Calculated properties

Crystal; System; Method; Remark; Reaction threshold energy from thermochemistry at 0 K [eV]
gas-phase dissociative ionization e⁻ + Mo(EtCp)(CO) → Mo(EtCp)⁺ (rearranged) + CO + 2 e⁻; -; r2SCAN-D4//ωB97X-D3(BJ); not checked against measurements; 8.15
dissociative (e,2e) ionization of gas-phase TiCl2(OH)2 to OH⁺ and neutral TiCl2(OH); -; B2GP-PLYP-D3(BJ)//ωB97X-D3(BJ); not checked against measurements; 17.40
reaction Al(AsH3)(g) + e⁻ → Al⁻(g) + AsH3⁺(g) + e⁻; -; PBE0-D3(BJ)//ωB97X-D3(BJ); not checked against measurements; 9.53
gas-phase ion-pair formation e⁻ + MoCl(NCMe) → MoCl⁻ + MeCN⁺ + e⁻; NCMe: acetonitrile; PBE0-D3(BJ)//ωB97X-D3(BJ); "not checked against measurements; a ground state's spin is unsure"; 12.13
reaction HfCl4(thf)(g) + e⁻ → HfCl3(thf)(g) + Cl⁻(g); thf: tetrahydrofuran; PBE0-D3(BJ)//ωB97X-D3(BJ); not checked against measurements; 1.59
gas-phase dissociative ionization e⁻ + Me2S → SMe⁺ + CH3 + 2 e⁻; parent molecule: dimethyl sulfide; PBE0-D3(BJ)//ωB97X-D3(BJ); not checked against measurements; 12.15
gas-phase ion-pair formation e⁻ + HiPr-fmd → CH3CHNHCHNCH(CH3)2⁺ + CH3⁻ + e⁻; parent molecule: N,N'-diisopropylformamidine; r2SCAN-D4//ωB97X-D3(BJ); not checked against measurements; 9.07
gas-phase ion-pair formation e⁻ + Hf(iPr)(OMe)3 → Hf(iPr)(OMe)2⁺ (rearranged) + OCH3⁻ + e⁻; -; ωB97M-V//ωB97X-D3(BJ); not checked against measurements; 9.40
gas-phase dissociative electron attachment e⁻ + c-C4H7F → C4H6F (SMILES F[C]1CCC1) + H⁻; parent molecule: fluorocyclobutane; r2SCAN-D4//ωB97X-D3(BJ); not checked against measurements; 3.28
gas-phase ion-pair formation e⁻ + Si(NMe2)2(OMe) → Si(NMe2)(OMe)⁺ + NMe2⁻ + e⁻; -; ωB97M-V//ωB97X-D3(BJ); not checked against measurements; 9.38
gas-phase dissociative ionization e⁻ + GeH3Ph → GeH3⁺ + Ph + 2 e⁻; -; ωB97M-V//ωB97X-D3(BJ); not checked against measurements; 11.61
Cl⁻ + YClI⁺ ion-pair channel of gas-phase YCl2I under electron impact; -; CCSD(T)//ωB97X-D3(BJ); not checked against measurements; 8.37
the gas-phase ion-pair formation e⁻ + MoCl3(OiPr) → MoCl2(OiPr)⁺ + Cl⁻ + e⁻; -; r2SCAN-D4//ωB97X-D3(BJ); not checked against measurements; 7.62
gas-phase dissociative electron attachment e⁻ + Me2O → CH2OMe + H⁻; parent molecule: dimethyl ether; PBE0-D3(BJ)//ωB97X-D3(BJ); not checked against measurements; 3.33
gas-phase dissociative ionization e⁻ + GaMe2(SH) → GaMe2 + SH⁺ + 2 e⁻; -; ωB97M-V//ωB97X-D3(BJ); not checked against measurements; 14.19
CdI⁻ + I dissociation channel of electron attachment to an isolated CdI2 molecule; -; r2SCAN-D4//ωB97X-D3(BJ); not checked against measurements; 0.50
the gas-phase ion-pair formation e⁻ + GeCl4(NMe3) → GeCl4⁻ + NMe3⁺ + e⁻; -; ωB97M-V//ωB97X-D3(BJ); not checked against measurements; 6.05
gas-phase ion-pair formation e⁻ + InCl2(OEt) → InCl2⁻ + OEt⁺ (rearranged) + e⁻; -; CCSD(T)//ωB97X-D3(BJ); not checked against measurements; 5.99
CHFBr⁻ + Br dissociation channel of electron attachment to an isolated CHFBr2 molecule; -; ωB97M-V//ωB97X-D3(BJ); not checked against measurements; 1.33
the gas-phase dissociative electron attachment e⁻ + CF3Br → CF2Br + F⁻; -; B2GP-PLYP-D3(BJ)//ωB97X-D3(BJ); not checked against measurements; 1.73
gas-phase ion-pair formation e⁻ + CF3CHFCF3 → i-C3F7⁺ + H⁻ + e⁻; parent molecule: 1,1,1,2,3,3,3-heptafluoropropane; r2SCAN-D4//ωB97X-D3(BJ); not checked against measurements; 13.42
the gas-phase ion-pair formation e⁻ + SbH2(vinyl) → SbH(vinyl)⁺ + H⁻ + e⁻; -; B2GP-PLYP-D3(BJ)//ωB97X-D3(BJ); not checked against measurements; 9.85
gas-phase DI channel e⁻ + ZrI2 → 2e⁻ + ZrI⁺ + I; -; PBE0-D3(BJ)//ωB97X-D3(BJ); not checked against measurements; 10.34
P(OH)⁻ + O dissociation channel of electron attachment to an isolated PO(OH) molecule; -; CCSD(T)//ωB97X-D3(BJ); not checked against measurements; 6.50